Simulation summary

When a (113) slab of Ba-Pd-Bi compound BaPd5Bi3 (space group Cmcm) is calculated with r2SCAN, the surface formation energy is 0.71 J/m2.